First-principles data

Sn2SrPbO6 in Fm-3m, No. 225 by DFT (LDA) (remark: doubtful: it includes the strain energy of another functional's geometry) -> energy per atom referenced to the I-42m structure 47.35 meV/atom
Zr2SrBaO6 in P4/mmm, No. 123 by vdW-DF-cx (remark: doubtful: it includes the strain energy of another functional's geometry) -> energy per atom referenced to the I-42m structure 12.20 meV/atom